Calculated properties

Q: What does RPBE on r2SCAN geometries give for Ga on Ta's site in TaN (space group P-62m) (the lowest of the inequivalent sites, rich limits set by the pure elements or spontaneous vacancies, ignoring other compounds) (remark: not checked against measurements; may not be converged with the cell's size)?
A: The dissolution energy of Ga from bulk Ga (Ta-rich) is 3.06 eV and the dissolution energy of Ga from bulk Ga (N-rich) is 1.09 eV.